Calculated properties

crystal & symmetry & functional & average volume per atom [A^3/atom] \\
\hline
CsClF₂ & Pnnm & GGA-PBEsol & 26.2 \\